r²SCAN+rVV10 run on LiHfPtTl [F-43m] finished: mass per unit volume = 14.20 g/cm3, energy relative to competing phases = 143 meV per atom, E_coh = 4.78 eV/atom
r²SCAN+rVV10 run on (OF3)(PF6) [R3] finished: magnetic moment = 0.0 μB per atom